## reaction Ru(chd)(CO)3* → Ru(CO)3* + chd* on Ru(0001), chd: 1,3-cyclohexadiene
rev-vdW-DF2 results
remark: this method missed its lab check; only an estimate, as no saddle converged
activation barrier from the adsorbed reactant: 1.55 eV
energy of the transition state relative to the gas-phase reactant: -2.19 eV

## La3Sn5 intermetallic (space group No. 63), DFT-r2SCAN optimised structure, b0 < a0 < c0
LAK + Boltzmann transport with a constant mean free path results
remark: not checked against measurements
transverse orbital magnetoresistance Δρ/ρ (averaged over three axes, with field times mean free path at 100 T nm): 4.8 %
transverse orbital magnetoresistance Δρ/ρ (averaged over three axes, with field times mean free path at 1000 T nm): 87 %
longitudinal orbital magnetoresistance Δρ/ρ (averaged over three axes, with field times mean free path at 100 T nm): 2.8 %
longitudinal orbital magnetoresistance Δρ/ρ (averaged over three axes, with field times mean free path at 1000 T nm): 39 %

## Σ83 (735)[11-2] symmetric tilt grain boundary in rock-salt TiC
DFT (PBEsol) results
remark: not checked against measurements
grain boundary energy: 2.625 J/m²

## a-Si3N4 slab terminated by NH2 (4.3 nm⁻²) and NH (4.3 nm⁻²), reaction [C2H3O2]* + Ru(dmpd)2 → dmpd* + [C2H3O2]Ru(dmpd) (Ru(dmpd)2 = bis(2,4-dimethylpentadienyl)ruthenium) at a full inhibitor layer of acetic acid (bound by AcOH + NH2* → C2H3O2* + NH3; 4.3 per nm²), A = 1.16 nm², P = 10 Pa
transition-state theory on ωB97M-V//r²SCAN+rVV10 results
remark: not checked against measurements; from a constrained structure, not a true saddle; its edge-sharing tetrahedra may be unusually reactive; one patch of a glass that a learned potential made; the final products' energy is unknown; the slab has a lower form; with estimated vibrations
log10 of the net rate per site in s⁻¹, ignoring competing reactions (150 °C): -58.1
log10 of the net rate per site in s⁻¹, ignoring competing reactions (250 °C): -47.4
log10 of the net rate per site in s⁻¹, ignoring competing reactions (350 °C): -40.1

## unpassivated Ge(111)-2×2 surface with germanium adatoms, reaction SiH4(g) → SiH3* + H* (dissociative adsorption; SiH3 goes to the Ge rest atom and H to the Ge adatom) at an adatom and the nearest rest atom (bare Ge and bare Ge), A = 1.66 nm² per surface cell
HSE06-D3(BJ)//r²SCAN+rVV10 results
remark: not checked against measurements
adsorption energy before reaction (negative if bound): -0.37 eV
reaction energy (from the separated reactants to the product): -1.09 eV

## gas-phase reaction MoOI3 → MoI3 + O
RPBE//PBE0-D3(BJ) results
remark: not checked against measurements
reaction enthalpy at 298 K: 625.3 kJ/mol

## reaction AlH3(N(CH3)3)* → AlH2(N(CH3)3)* + H* on Al/Sc-terminated Al3Sc(111) precovered with 16.4 Al per nm², in-plane cell area 1.16 nm²
harmonic transition-state theory on r²SCAN+rVV10//rev-vdW-DF2 results
remark: the same calculation in rev-vdW-DF2 missed its lab check on clean surfaces' barriers; the barrier may be too high, as the path starts above the reactants' lowest state; the surface itself rearranges; may be too fast, as any rise to the separated fragments isn't counted
log10 of the reaction probability per collision from the gas (300 °C): 0.0

## Cu occupying Ni sites at a symmetric tilt boundary in CsCl-type NiAl (Σ = 5, boundary plane (310), tilt axis [001]), with 3.86 solute atoms per square nanometre
DFT (r2SCAN) results
shortest Cu-Ni distance: 2.37 Å
shortest Cu-Al distance: 2.51 Å
shortest Cu-Cu distance: 2.86 Å
expansion normal to the boundary, relative to the clean one: 0.04 Å

## isolated slab with 8 metal-atom layers built from bulk P42/nmc ZrO2 in the (001) orientation, Miller indices referred to a 3.6 × 3.6 × 5.2 Å cell, 2 H2O adsorbed per 26 Å² surface cell on each side
r²SCAN+rVV10 results
remark: not checked against measurements; it may have no barrier to the lower form; only metastable
surface stress along the cell's 5.08 Å edge (positive if tensile): -1.82 N/m
surface stress perpendicular to the cell's 5.08 Å edge (positive if tensile): -1.81 N/m
magnitude of the shear surface stress along the cell's 5.08 Å edge: 1.34 N/m

## LaPtAl (space group Pnma), r2SCAN structure, axes b < a < c
LAK + Boltzmann transport with a constant mean free path results
remark: the same calculation in r2SCAN missed its lab check; the mean Hall coefficient's sign depends on the scattering that is assumed
ordinary weak-field Hall coefficient at 295 K (negative if electron-like) (field along a): -0.582 ×10⁻¹⁰ m³/C
ordinary weak-field Hall coefficient at 295 K (negative if electron-like) (field along b): -14.3 ×10⁻¹⁰ m³/C
ordinary weak-field Hall coefficient at 295 K (negative if electron-like) (field along c): -1.53 ×10⁻¹⁰ m³/C
ordinary weak-field Hall coefficient at 295 K (negative if electron-like) (averaged over directions): -5.46 ×10⁻¹⁰ m³/C

## single gas-phase pair of neutral Co and I atoms, most stable electronic state found, E = 0 for the dissociated atoms
scalar-relativistic r²SCAN results
remark: not checked against measurements
interaction energy (0.3 Å apart): 8836.4 eV
interaction energy (0.35 Å apart): 5956.2 eV
interaction energy (0.4 Å apart): 4173.1 eV
interaction energy (0.45 Å apart): 2987.9 eV
interaction energy (0.5 Å apart): 2132.5 eV
interaction energy (0.6 Å apart): 1143.4 eV

## V_O in a-In-Ga-Zn-O (In:Ga:Zn = 2:1:1), averaged over samples, EF at the CBM, relative to ½O2
DD-PBE0 results
remark: a learned potential made the glass; not checked against measurements
lowest formation energy plus long-range migration barrier (charge +2): 3.87 eV